First-principles data

r2SCAN+rVV10 predicts that a freestanding WSe2 monolayer with adsorbed ZrCl4 (not dissociated, surface concentration 0.66E14 cm-2) has a minimum non-bonding separation of adsorbate Zr from surface Se of 3.89 angstrom and a largest Δd(Zr-Cl) on adsorption of 0.005 angstrom.